formula & symmetry & system & measured & method & result \\
\hline
beta-tin tetraborate & - & - & - & r2SCAN+rVV10 & formation energy -2.42 eV atom⁻¹ \\
Al3 Pd5 & Pbam, No. 55 & - & density = 9.073 g/cm³ (X-ray) & r²SCAN & crystallographic density Dx 8.91 g/cm^3; decomposition energy ΔEd (compound minus competing phases) 0 meV atom⁻¹; cohesive energy 4.76 eV atom⁻¹; electronic DOS g(EF) 0.35 per eV per atom \\
TiNb4Cu & P4/nmm & - & - & r²SCAN & crystallographic density Dx 7.95 g/cm^3; decomposition energy ΔEd (compound minus competing phases) 18 meV atom⁻¹; cohesive energy 5.73 eV atom⁻¹; electronic DOS g(EF) 1.16 per eV per atom \\
Br2 Na5 S4 Sb1 & Amm2, No. 38 & - & - & GGA-PBEsol & maximum longitudinal piezoelectric constant e33 0.52 C/m²; hydrostatic piezoelectric charge coefficient 9.4 pC/N; maximum thickness-mode coupling k_t² for longitudinal bulk acoustic waves 15.5 %; minimum principal piezoelectric strain coefficient for a field along the polar axis -13.8 pC/N; maximum thickness-shear mode (TSM) coupling k² 59.0 %; highest e31,f of a substrate-clamped film 0.97 C/m² \\
ordered Hf0.5Ti0.5Ru & P4/mmm, No. 123 & - & - & r²SCAN & net spin moment 0.00 Bohr magnetons per atom \\
As2 Nd1 Ni2 & P4/nmm, No. 129 & - & - & r2SCAN, from the Fermi surface & mean plasma frequency 3.90 eV \\
PdH (palladium hydride) & P63mc, No. 186 & - & - & linear response in PBEsol & electron-phonon mass enhancement parameter λ 0.60 \\
TiSb & P6/mmm & - & - & r²SCAN & electrical resistivity at 300 K 38.4 micro-ohm cm \\
AuCl2 (gold(I,III) chloride) & P-1, No. 2 & - & - & HSE & calculated Eg 1.41 eV \\
celestine (strontium sulfate) & Pnma, No. 62 & - & - & HSE & calculated direct gap Eg^dir 8.28 eV \\
Ge2 Re2 Th1 & I4/mmm, No. 139 & - & - & r²SCAN & V/N 18.7 Å3/atom \\
K2NiFeO4 & I-4 & - & - & r2SCAN+U & maximum local magnetic moment 3.64 μB; net magnetization 0.19 T; magnetic energy difference ΔE = E_other − EFM (lowest-energy other order) -294 meV per magnetic atom \\
Cs1 Cu1 O2 & Cmcm, No. 63 & - & - & HSE & calculated direct gap Eg^dir 3.34 eV; crystallographic density Dx 4.28 g/cm^3; decomposition energy ΔEd (compound minus competing phases) -34 meV atom⁻¹ \\
orthorhombic beryllium silicon nitride & Pna21, No. 33 & - & - & r²SCAN & largest principal effective mass of holes 2.64 m_e; energy separation to the next band at the valence band maximum 0.02 eV; smallest vertical gap to the next band up among states near the conduction band edge 0.22 eV; smallest separation ΔE_min to the next band for near-edge hole states 0.00 eV; magnitude of the exchange splitting of the conduction band edge 0.00 eV; depth of the highest opposite-spin valence state below the valence band maximum 0.00 eV \\
Fe1 Gd1 H6 & R-3m, No. 166 & element: H & - & a learned potential, harmonic, on a structure that the potential relaxed and DFT didn't & lowest zone-center optical phonon frequency (MLIP, imaginary shown as negative) 82 cm^-1; MLIP highest zone-center phonon frequency without the non-analytical correction 1949 cm^-1; MLIP-predicted frequency of the softest cell-doubling mode (negative for an unstable mode) -201 cm^-1; most negative phonon frequency (MLIP, 0 if no imaginary modes) -201 cm^-1; maximum phonon frequency (machine-learning potential) 1974 cm^-1 \\
Ba2 Pd1 & R-3m, No. 166 & - & - & r2SCAN+rVV10 & net spin moment 0.00 Bohr magnetons per atom \\